DFT results

## monoclinic zirconium dioxide, under uniaxial strain of -2.4% in the [010] direction
G0W0+BSE results
BSE refractive index at 589 nm: 2.252
experimental value: unstrained ZrO2 (monoclinic, P21/c): refractive index = 2.15

## AlSiCN (P3m1), -2.4% [112̄0] uniaxial strain, lateral dimensions fixed
HSE06+BSE results
BSE refractive index at 589 nm: 2.490

## LiAuAl2S4 (I-4)
HSE06+BSE results
BSE refractive index at 589 nm: 2.528

## B5N4P (I-4), +2.4% uniaxial strain along [001], other dimensions held
HSE06+BSE results
BSE refractive index at 589 nm: 2.408

## KAuCdS₂ (P2/c)
HSE06+BSE results
BSE refractive index at 589 nm: 2.522

## 3C-aluminum nitride, applied [110]–[001] shear of +2.25%
G0W0+BSE results
BSE refractive index at 589 nm: 2.234
experimental value: unstrained AlN (P63mc): refractive index = 2.15 (at 413.3 nm)

## cadmium metaborate (Cccm)
HSE06+BSE results
BSE refractive index at 589 nm: 1.878

## K2NiF4-type Ca2SiO4 (I4/mmm), +0.8% uniaxial strain along [110]
HSE06+BSE results
BSE refractive index at 589 nm: 1.964
experimental value: unstrained Ca2SiO4 (larnite): refractive index = 1.715 (at 589 nm, single tabulated value)

## NaAlSe2 (C2/c)
HSE06+BSE results
BSE refractive index at 589 nm: 2.458

## AlB₂N₃ (Cm), under uniaxial strain of -2% in the [100] direction
HSE06+BSE results
BSE refractive index at 589 nm: 2.335

## Ga₂AlBN₄ (P4̄2m)
HSE06+BSE results
BSE refractive index at 589 nm: 2.401

## GaAlN2 (P4/nmm)
HSE06+BSE results
BSE refractive index at 589 nm: 2.478

## MgInGaHfO₆ (R3)
HSE06+BSE results
BSE refractive index at 589 nm: 2.110

## LaBiAl₂O₆ (Imm2), +3% [100] uniaxial strain, lateral dimensions fixed
HSE06+BSE results
BSE refractive index at 589 nm: 2.327

## BaSr₂H₃O₃Br₃ (R3)
HSE06+BSE results
BSE refractive index at 589 nm: 1.909

## Lu2O3 (R-3)
HSE06+BSE results
BSE refractive index at 589 nm: 2.041
experimental value: Lu2O3 (Ia-3): refractive index = 1.91 (ceramic)

## BeZnTe2 (P-4m2), -0.75% uniaxial strain along [001]
HSE06+BSE results
BSE refractive index at 589 nm: 3.153

## NaAlS₂ (I4̄2d)
HSE06+BSE results
BSE refractive index at 589 nm: 2.179

## ScInAlN₃ (P3m1), -2.25% [11̄00] uniaxial strain, lateral dimensions fixed
HSE06+BSE results
BSE refractive index at 589 nm: 2.817

## Al₃P₂As (P6₃mc)
HSE06+BSE results
BSE refractive index at 589 nm: 3.153

## SrAlSiO₄F (C2/c)
HSE06+BSE results
BSE refractive index at 589 nm: 1.754

## Mg₅ZnO₆ (P4/mmm), biaxially strained by +3% in the (001) plane, cell otherwise fixed
HSE06+BSE results
BSE refractive index at 589 nm: 1.898

## InGaAl₂N₄ (Cm)
HSE06+BSE results
BSE refractive index at 589 nm: 2.405

## KY₂F₇ (Cmmm), cell parameters taken from KSc₂F₇
HSE06+BSE results
BSE refractive index at 589 nm: 1.580